Task: estimate the DFT (PBEsol) result for cobalt at a substitutional site in hcp iron (1 out of 36) (remark: doubtful: it relaxed to a cell whose proportions differ from the given one's by over 8%).
Answer: N(E) within ~0.4 eV of E$_{F}$ 1.250 states/eV per atom, spin polarisation near the Fermi level 0.50 %, net magnetic moment of the simulation cell (spin only) 0.609 μ_B and maximum atom-resolved spin moment 0.714 μ_B

Task: estimate the DFT (PBEsol) result for a (001) film of Zn3In (about 8 Å thick, with Cd for the outermost In).
Answer: average distance from each atom to its closest neighbor 2.572 Å, thickness excluding van der Waals radii 6.578 Å and nearest-neighbour distance from a substitution site to the rest of the slab 2.705 Å

Task: estimate the vdW-DF2 result for a film, in (110) orientation, of La$_{3}$Ag$_{2}$Zn (~11 Å thick ({110} of the parent cubic lattice), outermost La replaced by Y).
Answer: work function Φ 3.65 eV

Task: estimate the sX-LDA result for monoclinic IrSbP (space group #14).
Answer: calculated bandgap 0.91 eV